Simulation summary

crystal  space group  case  theory  remark  result
TaTiMn4  F-43m  -  r2SCAN  doubtful  elastic stiffness constant C$_{44}$ 103.0 GPa; largest atomic spin magnetic moment 1.879 μB; Hill-averaged Poisson ratio 0.269; v$_L$ (polycrystal) 5.856 km/s; S-wave velocity of the polycrystalline material 3.290 km/s; θ$_D$ from elastic constants 460.3 K
In$_4$AgAu  No. 10  on the lattice of AuAgSn4  PBEsol  -  mean distance to the closest neighbouring atom 2.860 Å; average distance from the In site to its 10 nearest neighbors 3.164 Å
TiSiC$_2$  No. 186  -  PET-OMat-S (machine-learned potential)  doubtful  average κ$_L$ at 300 K 46.30 W/m-K; basal-plane (⊥ c) lattice thermal conductivity at T = 300 K 56.27 W/m-K; lattice thermal conductivity parallel to c (300 K) 26.37 W/m-K; average κ$_L$ at 300 K (isotopically pure) 48.04 W/m-K
H$_2$AsPZrO$_6$  No. 143  -  rVV10  -  compression modulus 31 GPa